Computed values

## KAuH2 [Immm]
AM05 results
formation energy per atom: -0.10 eV/atom

## Bi2RuAlO6 [R-3]
r2SCAN results
formation energy per atom: -1.63 eV/atom